Calculated properties

Q: What does r2SCAN give for Co4Zn3 (space group I4/mmm)?
A: The volume is 11.9 Å³/atom.

Task: estimate the r2SCAN result for Ti4Rh3Pt2 (space group C2/m).
Answer: elastic constant (C11) 279 GPa, elastic constant (C12) 186 GPa, elastic constant (C13) 152 GPa, elastic constant (C22) 258 GPa, elastic constant (C23) 155 GPa and elastic constant (C33) 251 GPa